Calculated properties

r²SCAN+rVV10 run on otherwise H-passivated Si(001)-(2×1) surface, band of the Si-Cl stretch of Cl bonded to Si (one mode per cell) at the reacting site after the step SiH2Cl2(g) → SiH2Cl* + Cl* (at neighbouring atoms of two dimers in one row (bare Ge and bare Ge)), cell area 2.4 nm² (remark: not checked against measurements; the product may have lower forms) finished: infrared intensity I⊥ (per cell, field perpendicular to the surface plane) = 21 km/mol
optB88-vdW//rev-vdW-DF2 run on reaction Al(CH3)3* → Al(CH3)2* + CH3* on Al/Ni-terminated NiAl(110) precovered with 2.4 dmap per nm², 1.64 nm² cell, dmap: 1-dimethylamino-2-propoxide (remark: the same calculation in rev-vdW-DF2 missed its lab check on clean surfaces' barriers; the layer has a lower arrangement that the search missed; the saddle has no imaginary mode on a rigid slab; any barrier to entering the layer is left out) finished: apparent activation energy relative to the gas-phase reactant = -0.27 eV
harmonic transition-state theory on r²SCAN+rVV10//rev-vdW-DF2 run on the reaction CH3CH2OH* → CH2CH2OH* + H* on Rh(111) precovered with 1.9 (Cp) per nm², 1.57 nm² cell (remark: the same calculation in rev-vdW-DF2 missed its lab check on clean surfaces' barriers; the slab's lower magnetic state isn't used) finished: log10(kf/s⁻¹) at 200 °C = 6.5, log10(kf/s⁻¹) at 300 °C = 7.5, log10(kf/s⁻¹) at 400 °C = 8.2, log10 of the reverse rate coefficient in s⁻¹ per surface site at 300 °C, for unit coverages of the reacting species = 6.4
r²SCAN ΔSCF on r²SCAN+rVV10 geometries run on clean m-HfO2(-111), N atom (in C9H17N2Zr; bonded to 2 C and Zr, and to Hf of the surface; one of 2 alike) of the adsorbed product of the step ZrCp(NMe2)3 → Zr(C5H5)(NMe2)2* + NMe2*, adsorbate coverage of 0.76 per nm² (remark: not checked against measurements; the product may have lower forms) finished: N 1s chemical shift relative to N bonded to 2 C and Zr in gaseous cyclopentadienyltris(dimethylamido)zirconium, averaged over 3 such atoms = 0.67 eV, initial-state part of the N 1s shift (relative to N bonded to 2 C and Zr in gaseous ZrCp(NMe2)3, a mean over 3 such atoms) = 1.78 eV, final-state (screening) part of the N 1s shift (relative to N bonded to 2 C and Zr in gaseous ZrCp(NMe2)3, a mean over 3 such atoms) = -1.11 eV
DFT (PBEsol) run on HfO2 with the monoclinic P21/c structure and dual cation substitution by Al (3.12%) and P (3.12%), zero pressure, one Hf30AlPO64 SQS (remark: not checked against measurements) finished: shortest lattice parameter of the pseudocubic cell = 5.106 Å, middle pseudocubic lattice parameter = 5.116 Å, longest edge of the pseudocubic cell = 5.304 Å
r2SCAN meta-GGA run on ordered Mg0.25Zn0.75Se [P-43m], Fe-on-Zn substitution, ordered alloy finished: closest iron–selenium distance, charge state +1 = 2.42 Å, Fe displacement from the ideal lattice site, charge state +1 = 0.01 Å, closest iron–selenium distance, charge state 0 = 2.47 Å, Fe displacement from the ideal lattice site, charge state 0 = 0.01 Å
HSE06 ΔSCF on r²SCAN+rVV10 geometries run on α-cristobalite SiO2(101) surface with 4.9 single silanol groups per nm², Si atom (in H5N2Si; bonded to 2 H and N, and to O of the surface) of the adsorbed product of the step O-SiH3* + N2H4 → O-SiH2(NHNH2)* + H2 (earlier: SiH3(NiPr2) binds at O-H and loses NiPr2 as HNiPr2), adsorbate coverage of 0.61 per nm² (remark: its lab check passed, but had no case like this; the product may have lower forms) finished: Si 2p3/2 binding energy (referenced to the vacuum level of the adsorbate-free surface, calibrated to one measured line) = 107.47 eV, Si 2p3/2 binding energy shift relative to the substrate peak = -1.22 eV
r2SCAN meta-GGA run on molybdenum hemicarbide [Pbcn], Au diffusing by the vacancy mechanism, substituting for Mo, with an Mo vacancy partner, cell setting a < c < b finished: gold Bader net charge in the minimum-energy state = -0.21 e, magnetic moment of the gold atom in the minimum-energy configuration = 0 μ_B, defect relaxation volume in the ground state = -2.3 Å3, shortest Au-C distance in the lowest-energy state = 2.23 Å, shortest Au-Mo distance in the lowest-energy state = 2.75 Å
r²SCAN molecular dynamics run on initially bare W(110), then modified (added F: 7.1 per nm²), recoil ejection of WF2 from the surface, kick along the outward normal to the group WF2 as a whole with ligands that it shared with its neighbours, which has 10 W-W and 3 F-W bonds to the surface and whose W lies 1.55 Å below the highest atom, 0.85 nm² cell at 0 K, one trajectory after a recoil of 12.25 eV finished: local moment μ(WF2) (within atomic spheres, t = 184.49 fs) = 3.42 μ_B, local moment μ(WF2) (within atomic spheres, t = 236.79 fs) = 3.33 μ_B, local moment μ(WF2) (within atomic spheres, t = 302.17 fs) = 3.29 μ_B
LAK ΔSCF on r²SCAN geometries run on amorphous In-Ga-Zn-O (In:Ga:Zn = 2:3:1), O atom (of a hydroxyl; neighbours In at 2.20 Å (which has 6 O), In at 2.24 Å (5 O), In at 2.26 Å (5 O); H at 0.980 Å; 0.98 Å from the defect) at interstitial H (charge +1; as a hydroxyl; nearest metals Zn at 2.5 Å, Ga at 2.6 Å, In at 2.6 Å, In at 2.7 Å and In at 2.7 Å) (remark: a learned potential made the glass; without the cell's charged background, about 0.2 eV higher per unit of positive charge) finished: O 1s XPS binding energy shift vs. the mean over O atoms in the defect-free film = 1.51 eV
DD-PBE0 on HSE06 geometries run on gallium mononitride, Mo interstitial, charge +2, spin 1, about Cs symmetry, nucleus: N with 4 Ga at 1.99 to 2.06 Å and 1 Mo at 2.25 Å, 2.25 Å from the atom with the most spin, mean of 2 alike finished: ¹⁴N Fermi contact hyperfine constant = 1.66 MHz, dipolar hyperfine coupling T of ¹⁴N (A∥ = A_iso + 2T) = 1.29 MHz, ¹⁴N quadrupole coupling constant e²qQ/h = -0.60 MHz, Voronoi atomic spin population ρ = 0.059 electrons
ωB97M-V//ωB97X-D3(BJ) run on the gas-phase ion-pair formation e⁻ + YCl3(py) → YCl2(py)⁺ (rearranged) + Cl⁻ + e⁻, py: pyridine (remark: not checked against measurements) finished: thermochemical threshold at 0 K = 7.28 eV
ωB97X-D3(BJ) run on the gas-phase ligand exchange MoCl5 + In(CH3)3 → Mo(CH3)Cl4 + In(CH3)2Cl finished: d(Mo-Cl) for the reacting bond of reactant 1 = 2.28 Å, Mayer bond order of the first reactant's reacting molybdenum–chlorine bond = 1.13, atomic charge of Mo in the first reactant from Hirshfeld population analysis = 0.65 e, internuclear distance of the reacting In–C bond in the second reactant = 2.15 Å, Mayer bond order in reactant 2 of the In–C bond involved in the reaction = 1.03, q(In) (Hirshfeld, second reactant) = 0.60 e
r2SCAN meta-GGA run on amorphous-phase Ga2O3, Ga atom (bonded to 5 O; 3.30 Å from the defect) at an O vacancy holding two H (charge 0; as two H on metals; the missing O was bonded to 3 Ga; nearest metals Ga at 1.8 Å, Ga at 1.9 Å, Ga at 2.0 Å, Ga at 2.8 Å and Ga at 3.2 Å) (remark: such values missed their lab check; a learned potential made the glass) finished: C_Q(⁷¹Ga) = -11.7 MHz, quadrupole asymmetry parameter η = 0.57
LAK on r²SCAN geometries run on amorphous In-Ga-Zn oxide (In:Ga:Zn = 2:1:2), In atom (bonded to 5 O; 2.97 Å from the defect) at an O vacancy holding one H (charge +1; as H on metal; the missing O was bonded to 1 In, 1 Ga and 1 Zn; nearest metals Ga at 1.9 Å, Zn at 2.2 Å, Zn at 2.7 Å, In at 3.0 Å and Ga at 3.7 Å) (remark: such values missed their lab check, which had only other elements; a learned potential made the glass) finished: C_Q(¹¹⁵In) = 191 MHz
r²SCAN+rVV10//rev-vdW-DF2 run on reaction SiH3Cl* → SiH3* + Cl* on Ni-terminated δ-Ni2Si(100) (axes b < a < c) precovered with 5.7 Cl per nm², surface cell area 1.05 nm² (remark: the same calculation in rev-vdW-DF2 missed its lab check on clean surfaces' barriers; the layer rearranges into a higher form than its reference, and a lower one may exist; the barrier may be too high, as the path starts above the reactants' lowest state) finished: forward barrier Ea,fwd, referenced to the adsorbed reactant = 0.43 eV
PBEsol on r²SCAN geometries run on one Ni interstitial in porous carbon-doped oxide (SiCOH) with a methyl-to-Si ratio of 2/3, total cell charge 0, mean over cells of the lowest-energy site (remark: not checked against measurements; the glass is a bond-switching model) finished: dissolution energy relative to bulk Ni = 2.91 eV, solution energy relative to a free Ni atom = -2.55 eV
DFT-LDA run on rock-salt CaO supercell with 4 of its 16 Ca atoms replaced by Zn, one quasirandom supercell, relaxed to zero stress, Cm, pseudocubic axes chosen so that a ≤ b ≤ c (remark: the same calculation in PBEsol on the r2SCAN+rVV10 structure missed its lab check; functionals give different space groups) finished: electronic dielectric constant along a = 4.21, high-frequency relative permittivity ε∞ in the b direction = 4.21, ε∞ along c = 4.19
optB86b-vdW run on a bilayer of GaSe-type GaInSe2 (Se-Ga-In-Se from the bottom) on SnSe2 in AbC BaaB stacking, sites lettered from the bottom, anions in capitals, strained to a common lattice (remark: not checked against measurements) finished: valence band maximum with respect to the top-surface vacuum level = -6.083 eV, E_CBM w.r.t. the vacuum above the top surface = -5.687 eV
harmonic transition-state theory on RPBE//rev-vdW-DF2 run on Si3H8* → SiH3SiHSiH3* + H* on the Si-terminated tetragonal MoSi2(112) surface with 4.0 N(CH3)2/nm² preadsorbed, surface cell area 1.24 nm² (remark: the reactant is unbound in this method, so this means little) finished: log10(kf/s⁻¹) at 200 °C = -12.4, log10(kf/s⁻¹) at 300 °C = -8.2, log10(kf/s⁻¹) at 400 °C = -5.3
LAK on r²SCAN geometries run on P-4m2 Si3Ge with 1.04% of the Si atoms replaced by P (3.8×10²⁰ cm⁻³), ordered alloy, periodic array of neutral dopants, site next to 4 Si, undoped r2SCAN lattice, site symmetry -42m, no SOC (remark: not checked against measurements; another form is close in energy, and other methods may prefer it) finished: Γ→Z conduction valley energy at fraction 0.33 relative to the conduction band edge (undoped host) = 0.156 eV, doped-minus-undoped energy of the conduction valley at 0.33 of the way from Γ to Z relative to the conduction band edge = -0.023 eV
transition-state theory on rev-vdW-DF2//r²SCAN+rVV10 run on NH2/NH-terminated β-Si3N4(0001) (6.0 NH2 nm⁻², 6.0 NH nm⁻²), reaction N-SiHCl2* + NH2 → N-SiHCl(NH2)* + Cl (ligand's substitution by a radical; following N-H* + SiHCl3 → N-SiHCl2* + HCl; the grafted Si is bonded to one NH of the surface), 1.50 nm² surface cell (remark: not checked against measurements; a barrierless path may exist; a higher saddle may lie on the way; a lower path may exist; an electron probably moves on adsorption; the products lie above the transition state; the surface has already gained unpaired spins) finished: log10 of the rate coefficient in s⁻¹ for crossing the barrier out of the adsorbed state at 100 °C = -2.9, log10 of the rate coefficient in s⁻¹ for crossing the barrier out of the adsorbed state at 200 °C = 0.6, log10 of the rate coefficient in s⁻¹ for crossing the barrier out of the adsorbed state at 300 °C = 2.9, log10 of the rate coefficient in s⁻¹ for crossing the barrier out of the adsorbed state at 400 °C = 4.5
r²SCAN on HSE06 geometries run on wurtzite ZnO [P63mc], S on O's site next to a vacancy of O, charge +1, spin 1/2, about Cs symmetry, nucleus: O with 4 Zn at 1.94 to 1.99 Å, 4.73 Å from the atom with the most spin, mean of 2 alike (remark: this charge is never the stable one) finished: nuclear quadrupole coupling constant of ¹⁷O = -0.83 MHz, Voronoi atomic spin population ρ = 0.023 electrons
DD-PBE0 on HSE06 geometries run on ordered Hf0.5Zr0.5O2 [Pc], H–W defect pair (H(i)–W(Hf)), polar orthorhombic phase, Hf and Zr in alternate (001) planes, charge -1, spin 1, about C1 symmetry, nucleus: O with 1 W at 2.14 Å, 2 Zr at 2.14 to 2.23 Å and 1 Hf at 2.28 Å, 2.14 Å from the atom with the most spin finished: ¹⁷O hyperfine coupling (Axx + Ayy + Azz)/3 = -5.77 MHz, ¹⁷O dipolar hyperfine coupling T (A∥ = a_iso + 2T) = 2.99 MHz, nuclear quadrupole coupling constant of ¹⁷O = -1.59 MHz, Voronoi atomic spin population ρ = 0.085 electrons
RPBE//rev-vdW-DF2 run on Si2H6* + Cl* → SiH3SiH2* + HCl* on Co/Si-terminated CoSi(100) with 8.5 Cl·nm⁻² preadsorbed, surface cell area 1.17 nm² (remark: not checked against measurements; the surface itself rearranges; it may split as it lands; the layer rearranges into a higher form than its reference, and a lower one may exist) finished: reaction energy with each species adsorbed separately = 1.07 eV
r²SCAN+rVV10 run on AlN(10-10) fully covered with Al–OH and N–H groups (one adsorbate per top-layer Al or N), band of the bend of NH bonded to three Al (the lower in wavenumber of 2 such; 3 modes per cell) at the reacting site before the step O-H* + MoO2Cl2 → O-MoO2Cl* + HCl, cell area 0.9 nm² finished: harmonic vibrational frequency of the band's lowest mode = 931 cm⁻¹, max. harmonic freq. in the band = 963 cm⁻¹
LDA on r²SCAN+rVV10 geometries run on a shorted capacitor of wurtzite Al0.67Sc0.33N (0001) between Mo(110) electrodes, 8 cation planes thick, ordered alloy with zigzag chains of the rarer cation, bcc Mo strained to fit the film, abrupt single-domain model, with Nb in place of the metal of the electrode's first plane at its top interface, polarized away from the top interface (remark: the same calculation in HSE06 missed its lab check) finished: electron SBH at the interface on the tail side of the polarization vector = 0.47 eV, electron Schottky barrier height with polarization pointing toward the interface = 1.15 eV, hole barrier height for polarization directed away from the interface = 2.35 eV, hole barrier height for polarization directed toward the interface = 1.68 eV
r2SCAN meta-GGA run on interstitial N at the coincidence interface of Si-terminated NiSi2(111) with O-terminated α-quartz SiO2(0001), most stable interstitial site, one solute atom per 0.88 nm², matched at 7:4 surface cells, rotated by 19.1°, SiO2 strained by 2.4% and 2.4% (remark: not checked against measurements; an idealized interface, with no sites tried inside the SiO2; the partner has distorted) finished: segregation energy, E_seg, with the solute at an interstitial site in bulk NiSi2 as reference (negative for attraction) = -2.70 eV
PBEsol at r²SCAN's lattice run on bixbyite scandium sesquioxide, N–F defect pair (N(O)–F(O)), charge state -1, C1 symmetry finished: average distance between the defect N atom and 3 neighboring Sc atoms = 2.064 Å, average distance between the defect F atom and 2 neighboring Sc atoms = 2.149 Å
RPBE//rev-vdW-DF2 run on surface reaction SiH3CH3(ad) → CH3(ad) + SiH3(ad) on Si-terminated Mo3Si(110) after deposition of 8.9 Si atoms/nm², surface cell area 1.35 nm² (remark: not checked against measurements) finished: reaction energy with each species adsorbed separately = -0.93 eV
r2SCAN meta-GGA run on amorphous In2O3, In atom (neighbours O at 2.02, 2.06, 2.06, 2.15 and 2.47 Å; nearest metal In at 3.31 Å; 3.27 Å from the defect) at interstitial H (charge +1; as a hydroxyl; nearest metals In at 2.6 Å, In at 2.7 Å, In at 3.1 Å, In at 3.3 Å and In at 3.4 Å) (remark: not checked against measurements; a learned potential made the glass; includes a lasting rearrangement of the glass; without the cell's charged background, about 0.2 eV higher per unit of positive charge; with the core hole its sign may differ) finished: In 1s BE shift (initial state only) vs. mean In BE of the defect-free film = 0.00 eV, In 1s binding energy shift without final-state effects, relative to the same atom in the absence of the defect = 0.21 eV
r2SCAN meta-GGA run on In substituted at the Nb position in non-crystalline Ni60Nb40, average over sites (remark: not checked against measurements; a learned potential made the glass; only 2 sites gave a value; sites were chosen for an easy hop of the host's atom) finished: Eb(solute–V_Nb), neighbouring pair, positive for attraction = 0.06 eV, migration energy for exchange with a neighbouring Nb vacancy = 0.40 eV